First-principles data

Q: What does DFT (r2SCAN) give for the (101) surface plane of Fe4Mo in #87 (7.9 Å film) (remark: doubtful)?
A: The magnetic moment is 1.92 μB/atom.

Task: estimate the DFT (r2SCAN) result for neutral Mg on the Pt site (MgPt) (next to 4 Mg and 5 Sc) in MgPt2Sc3 in #26 (24-atom cell).
Answer: density of states within about 0.4 eV of the Fermi level 0.742 states/eV per atom

Q: What does DFT (PBEsol) give for InSe3Sn in #2 (remark: without LO-TO splitting)?
A: The highest zone-center phonon is 198 cm-1.

Task: estimate the DFT (r2SCAN) result for a substitutional In impurity at the Si site (InSi) in wurtzite-derived BeN2Si (1 in 8).
Answer: net spin moment of the cell 1 μB and largest spin moment on one atom 0.232 μB

Q: What does DFT (PBEsol) give for the (010) surface plane of Pb5Se7Sn2 in #12 (13.4 Å film)?
A: The mean distance to the nearest neighbour is 2.826 Å, the distance between the film's outermost nuclei is 12.27 Å and the shortest distance between two atoms is 2.723 Å.

Task: estimate the DFT (PBEsol) result for CoSi2Ta2 in #12.
Answer: calculated band gap 0.00 eV

Q: What does DFT (PBEsol) give for the (110) surface of NpTe in Pm-3m (13.1 Å film)?
A: The mean distance to the nearest neighbour is 3.150 Å, the distance between the film's outermost nuclei is 10.80 Å and the shortest distance between two atoms is 3.076 Å.

Task: estimate the optB88-vdW result for the (11-20) surface plane of Al4Ge2RhY in #166 (10.2 Å film) (remark: doubtful: it includes the strain energy of another functional's geometry).
Answer: surface energy 1.34 J/m2

Q: What does DFT (PBEsol) give for NiSbSn in #166?
A: The density of states within about 0.4 eV of the Fermi level is 0.511 states/eV per atom.

Task: estimate the DFT (PBEsol) result for a neutral Bi-on-Te antisite (site 3 of 5) in a sheet of BiSb3SeTe5 (20-atom cell).
Answer: height between the outermost atoms 7.476 Å, mean outward shift of the defect site's first shell of neighbours -0.017 Å and largest shift of a host atom 0.056 Å

Task: estimate the DFT-LDA result for Mn5Te6 in #148 (remark: doubtful: it includes the strain energy of another functional's geometry).
Answer: formation energy 0.05 eV/atom

Q: What does DFT-LDA give for a substitutional Mo impurity at the W site (MoW) in Al5W in #182 (1 in 6) (remark: doubtful: it includes the strain energy of another functional's geometry)?
A: The substitution energy is -0.45 eV.

Task: estimate the MACE-MPA-0 (machine-learned potential) result for Cl2OPd2 in #141.
Answer: volume 22.1 Å³/atom

Q: What does r2SCAN+D3(BJ)-ATM+SOC give for the (11-20) surface plane of AuSiY in #186 (6.4 Å film) (remark: doubtful)?
A: The density of states within about 0.2 eV of the Fermi level is 0.479 states/eV per atom.

Q: What does OFR2 give for Cu3IrNbRu3 in #156 (remark: doubtful: it includes the strain energy of another functional's geometry)?
A: The formation energy is 0.02 eV/atom.

Task: estimate the DFT (r2SCAN) result for a substitutional Pb impurity at the In site (PbIn) in AgCd2InS4 in #121 (1 in 5).
Answer: lattice constant a 5.900 Å, lattice constant c 11.63 Å, mean distance from the doped site to its 4 nearest neighbours 2.676 Å and change in volume per atom 1.195 %

Q: What does DFT (r2SCAN) give for the (010) surface plane of C2Hf3N3Ti2 in #44 (8.9 Å film)?
A: The calculated band gap is 0.00 eV.

Task: estimate the r2SCAN+D3(BJ)+SOC result for the (100) surface plane of AlBaSnZn2 in #107 (6.9 Å film).
Answer: surface energy 0.95 J/m2

Task: estimate the TM result for the (100) surface plane of AuCsS in #63 (10.4 Å film).
Answer: calculated smallest direct gap 1.893 eV

Q: What does r2SCAN+SOC give for the (110) surface plane of AuV8 in #139 (18.8 Å film) (remark: doubtful: it includes the strain energy of another functional's geometry)?
A: The surface energy is 3.22 J/m2.

Q: What does DFT (r2SCAN) give for the (11-20) surface of Co3Al4 in R3m (6.8 Å film)?
A: The magnetic moment is 0.67 μB/atom.

Task: estimate the hybrid DFT (HSE06) result for the (010) surface plane of Al2GaPSb2 in #8 (8.4 Å film).
Answer: mean distance to the nearest neighbour 2.448 Å, distance between the film's outermost nuclei 7.010 Å and shortest distance between two atoms 2.319 Å

Task: estimate the HISS result for the (100) surface of Si2CSn in Fmm2 (12.8 Å film).
Answer: calculated smallest direct gap 1.487 eV

Task: estimate the HSE12s result for neutral H at an interstitial site (H_i) in Ca2GaPt4Si3 in #115 (40-atom cell).
Answer: density of states within about 0.4 eV of the Fermi level 0.388 states/eV per atom

Q: What does OFR2 give for a neutral vacant Sr site (VSr) in PtRh3Sr2 in #166 (24-atom cell, from the pure elements) (remark: doubtful: it includes the strain energy of another functional's geometry)?
A: The formation energy is 3.12 eV.

Q: What does HSE06+D3(BJ) give for a neutral vacant Ga site (VGa) (site 1 of 2) in GaIn2SSe2 in #156 (36-atom cell, from the pure elements) (remark: doubtful: it includes the strain energy of another functional's geometry)?
A: The formation energy is 2.79 eV.

Task: estimate the MACE-MPA-0+D3(BJ) (machine-learned potential) result for a substitutional N impurity at the O site (NO) (site 4 of 4) in C2HO2 in #11 (1 in 16) (remark: doubtful: it relaxed to a cell whose proportions differ from the given one's by over 8%).
Answer: substitution energy 2.85 eV

Q: What does DFT (PBEsol) give for Al4GaLa3O12 in #8?
A: The shear modulus (Hill average) is 54.10 GPa, the Young's modulus (Hill average) is 140.6 GPa, the highest zone-centre vibration of the computed cell is 773.9 cm⁻¹, the Poisson's ratio (Hill average) is 0.299, the longitudinal speed of sound in a polycrystal is 6.146 km/s and the transverse speed of sound in a polycrystal is 3.291 km/s.

Task: estimate the DFT (PBEsol) result for L21 InMnNi2.
Answer: calculated band gap 0.00 eV

Q: What does DFT (r2SCAN) give for a neutral vacant Ga site (VGa) (site 3 of 4) in As3Ga4In4Sb5 in #1 (32-atom cell)?
A: The mean outward shift of the defect site's first shell of neighbours is -0.300 Å and the largest shift of a host atom is 0.393 Å.

Task: estimate the SG4 result for CaLa4N4 in #87.
Answer: density of states within about 0.2 eV of the Fermi level 0.577 states/eV per atom

Task: estimate the PET-MAD-S 1.6 (machine-learned potential) result for In4Sn5 in #12 (remark: doubtful: it relaxed to a cell whose proportions differ from the given one's by over 8%).
Answer: volume 26.7 Å³/atom